Simulation summary

compound & space group & case & method & remark & result \\
\hline
AlN(10-10), with one F on each top Al and one H on each top N & - & surface Al atom (bonded to 3 N, and to Cl of the adsorbate; 1.5 Å below the adsorbate-free surface's top heavy atom) beside reacted SiH2Cl2 (split into ClFH2Si (with F from the slab, with no bond to the surface) and Cl (on Al)), adsorption density 1.08 nm⁻² & r²SCAN+rVV10 & other products may be lower & bond length Al-N 1.89 Å; bond length Al-Cl (to the adsorbate) 2.12 Å \\
wurtzite GaN & P63mc & Al on Ga's site next to a vacancy of Ga, charge -3, C1 symmetry & PBEsol at r²SCAN's lattice & - & bond length Al-N (the shortest at the defect) 1.803 Å \\